DFT results

formula; space group; theory; electron effective mass m* [m_0]
tetragonal MnSnGeO6; P42nm, #102; r2SCAN+U; 0.82
monoclinic Na2PuGeS4; P2/m, #10; DFT (r2SCAN); 31.00
triclinic sodium indium selenide (Na7In3Se8); P-1, #2; r2SCAN+rVV10; 0.22
EuYCuSeS2; Cmcm; DFT (r2SCAN); 0.86
tetragonal cesium lead bromide (CsPbBr3); P4/mbm, #127; r2SCAN+rVV10; 0.25
Cs2TlRhBr6; Fm-3m; r2SCAN+rVV10; 0.44
monoclinic gallium vanadium oxide (Ga2V3O8); C2/c, #15; r2SCAN+U; 6.20
monoclinic barium cobalt ruthenium oxide (Ba2CoRuO6); Cm, #8; r2SCAN+U; 2.70
monoclinic lanthanum yttrium iron oxide (La3YFe4O12); Pm, #6; r2SCAN+U; 12.00
tetragonal LaTe2O5Br; I4/mmm, #139; r2SCAN+rVV10; 0.62
triclinic FrTaSiS5; P-1, #2; r2SCAN+rVV10; 0.56
monoclinic sodium strontium gold selenide (NaSrAuSe2); P2/c, #13; r2SCAN+rVV10; 0.56
tetragonal magnesium aluminum telluride (MgAl2Te4); I-42m, #121; r2SCAN+rVV10; 0.38
orthorhombic ZnPdP2O7; Imma, #74; DFT (r2SCAN); 2.20
Y2BiFeO7; Imma; r2SCAN+U; 0.57
rhombohedral lithium terbium dysprosium telluride (Li4TbDy3Te8); R-3m, #166; r2SCAN+rVV10; 0.40